First-principles data

DFT (r2SCAN) predicts that the V-Fe-Co-Pt compound VFeCoPt in Pmmm has a sizes of spin moments (with spin-orbit coupling, V) of 1.84 μB, a sizes of spin moments (with spin-orbit coupling, Fe) of 2.79 μB, a sizes of spin moments (with spin-orbit coupling, Co) of 1.41 μB and a net spin moment (with spin-orbit coupling) of 1.89 μB per formula unit.
DFT (r2SCAN) gives the Ru-Ir-Zn-Ga compound RuIrZnGa in F-43m a sizes of spin moments (with spin-orbit coupling, Ru) of 0.00 μB and a net spin moment (with spin-orbit coupling) of 0.00 μB per formula unit.